{"compound": "Nb2BAs", "space_group": "P63/mmc", "system": "(11-20) face, 6.7 Å slab", "method": "r2SCAN meta-GGA", "work function [eV]": 4.24}
{"compound": "V5Pd7", "space_group": "C2/m", "system": "(100) face, 4.1 Å slab", "method": "r2SCAN meta-GGA", "remark": "doubtful: the cells may be in different spin or electronic states, so their differences needn't come from the stated change", "work function [eV]": 4.29}
{"compound": "TiWCu", "system": "(100) film, about 8 Å thick (on the ordered crystal's own axes), with Ag for the outermost Cu", "method": "HSE06 hybrid DFT", "remark": "doubtful: the cells may be in different spin or electronic states, so their differences needn't come from the stated change", "work function [eV]": 3.86}
{"compound": "LaC8", "space_group": "P6/mmm", "system": "(10-11) face, 12.7 Å slab", "method": "HISS+SOC", "work function [eV]": 1.77}
{"compound": "Sc4Au3Ge", "space_group": "R-3m", "system": "(10-10) face, 6.8 Å slab", "method": "r2SCAN meta-GGA", "work function [eV]": 3.45}
{"compound": "Rh3Si", "space_group": "I4/mcm", "system": "(101) face, 8.6 Å slab", "method": "r²SCAN+SOC", "work function [eV]": 4.87}
{"compound": "Ti3Ru4Al", "space_group": "I4/mmm", "system": "(100) face, 6.4 Å slab", "method": "r²SCAN+D3(BJ)-ATM", "work function [eV]": 4.62}
{"compound": "Ti2TaAl3", "space_group": "Cmmm", "system": "(010) face, 5.9 Å slab", "method": "r²SCAN+SOC", "work function [eV]": 4.12}
{"compound": "Fe2IrAl3", "space_group": "P4/mmm", "system": "(110) face, 8.2 Å slab", "method": "HSE06 hybrid DFT", "remark": "doubtful", "work function [eV]": 4.66}
{"compound": "MoRuGe", "system": "(11-20)-oriented film, thickness ≈ 8 Å, indices referred to the ordered cell", "method": "DFT-LDA", "work function [eV]": 4.96}
{"compound": "La5P4S", "space_group": "I4/mmm", "system": "(100) face, 8.4 Å slab", "method": "DFT (PBEsol)", "work function [eV]": 2.78}
{"compound": "Cu2SiSe4", "space_group": "I-42m", "system": "(101) surface, 18.9 Å film", "method": "HSE06 hybrid DFT", "work function [eV]": 5.86}